First-principles data

r²SCAN gives tetragonal intermetallic Ag2Au [I4/mmm] a lattice parameter a of 2.900 Å, a lattice parameter c of 12.37 Å, a ρ of 13.18 g/cm³, an average nearest-neighbor distance ⟨d_NN⟩ of 2.899 Å, a shortest Au–X distance (X in the first shell) of 2.900 Å and a maximum distance from Au to its first-shell neighbors of 2.912 Å.